First-principles data

crystal & space group & system & theory & adhesion work on the Zn(0001) surface (r2SCAN meta-GGA) [J/m2] & ratio of work of adhesion to work of cohesion for the interface with Zn(0001) (DFT-r2SCAN) \\
\hline
InHf$_{3}$ & Pm$\bar{3}$m, no. 221 & partner: Zn(0001) & r²SCAN & 2.67 & 3.43 \\